[PBEsol] La4Mg3Ga [R-3m]: density of states within about 0.2 eV of the Fermi level = 1.002 states/eV per atom, shear modulus (Hill average) = 22.95 GPa, Young's modulus (Hill average) = 57.92 GPa, elastic constant C11 = 82.56 GPa, elastic constant C12 = 25.06 GPa, elastic constant C13 = 14.40 GPa